{"formula": "Ba₂Sr₃P₃H", "sg": "#12", "xc": "r2SCAN", "net magnetic moment μ [Bohr magnetons per atom]": 0.00}
{"formula": "Cs₄CoTiO₆", "sg": "#38", "case": "start: r²SCAN", "xc": "spin-polarised G₀W₀@r2SCAN (with r2SCAN+U's spin-orbit coupling added)", "r2SCAN+G0W0 band gap with SOC [eV]": 3.13, "energy separation between spin-up and spin-down conduction band minima from single-shot GW on r2SCAN with SOC [eV]": 0.00, "spin-orbit-corrected offset of the lowest empty d level above EC in single-shot GW starting from r2SCAN [eV]": 0.00}
{"formula": "francium hydride (FrH)", "sg": "#221", "xc": "r2SCAN", "remark": "with spin-orbit coupling", "energy above the convex hull of competing phases [meV atom⁻¹]": 31}
{"formula": "Ca₈Pd₇Ag", "sg": "#221", "xc": "PBEsol", "net magnetic moment μ [Bohr magnetons per atom]": 0.00}